Calculated properties

Formula; Symmetry; Theory; Magnetization M [μB/atom]
ThCo3; R-3m; DFT (PBEsol); 0.2